Calculated properties

Q: What does PET-MAD, by classical dynamics give for Sn5Te7 (space group C2/m) (temperature: 800)?
A: The average coefficient of linear thermal expansion between 300 K and 800 K from MD simulations using a universal machine-learning potential is 22.4 ppm/°C.